Simulation summary

## InGaZnO4 quenched into the amorphous state at 270 K ps⁻¹, In atom (neighbours O at 2.14, 2.14, 2.16, 2.18 and 2.24 Å; nearest metal Zn at 3.08 Å; 2.29 Å from the defect) at an O vacancy (charge +1; the missing O was bonded to 2 In, 1 Ga and 1 Zn; nearest metals Ga at 1.9 Å, Zn at 2.0 Å, In at 2.2 Å, In at 2.3 Å and Ga at 3.7 Å)
DFT-r2SCAN results
remark: not checked against measurements; a learned potential made the glass; it may ionize in a larger cell; this method's Ga and In couplings were 30 to 70% too small in two measured radicals; the isotropic part lacks core polarization; this form is never the stable one in HSE06
isotropic hyperfine constant A_iso of ¹¹⁵In: 863 MHz
A_min(¹¹⁵In) (hyperfine principal value of smallest magnitude): 852 MHz
second-strongest principal hyperfine coupling to the indium-115 nucleus: 853 MHz
largest-magnitude principal value of the ¹¹⁵In hyperfine tensor: 884 MHz